Q: What does r2SCAN meta-GGA give for NbSiC₂ (P6₃mc, no. 186) (under 12 GPa)?
A: The theoretical band gap is 0.0 eV.